| crystal | space group | case | theory | E_vac − E_VBM [eV] |
|---|---|---|---|---|
| SiAs2O5(0 0 1) | Pbcm | - | r2SCAN meta-GGA | 6.4 |
| quicklime(11-24) | P6_3/mmc | - | r2SCAN meta-GGA | 4.1 |
| Y3CuSiSe7(10-10) | P6_3 | - | r2SCAN meta-GGA | 5.6 |
| olivine-type Ca2SnS4(1 1 2) | - | - | r2SCAN+rVV10 | 5.7 |
| BTO(10-10) | P6_3/mmc | - | r2SCAN meta-GGA | 4.3 |
| HTeO3 | Pna21 | (100) surface | r2SCAN+D4 | 7.3 |
| CsKAl6O4N4(0 1 0) | C222 | - | r2SCAN meta-GGA | 1.2 |
| (C6H10N2)Br2(1 0 -1) | P-1 | - | r2SCAN+rVV10 | 7.0 |
| ZnPdSe2 | P42/mmc | (001) surface | r2SCAN meta-GGA | 5.4 |
| Hf13N12Te12(0 0 1) | P2/m | - | r2SCAN meta-GGA | 4.0 |
| SrCu2SiSe4(0 1 0) | I222 | - | r2SCAN meta-GGA | 5.0 |
| Au2Mo4S9(0 0 1) | P2_1 | - | r2SCAN+rVV10 | 5.0 |
| Mg4ZnSe5 | R3m | (11-20) surface | r2SCAN+rVV10 | 6.2 |
| Tl2Ti5O11(1 0 0) | P2_1/m | - | r2SCAN+U+rVV10 | 6.2 |
| B8O | R3m | (11-20) surface | r2SCAN meta-GGA | 4.8 |
| Cu2SiO3 | Amm2 | (010) surface | r2SCAN meta-GGA | 5.2 |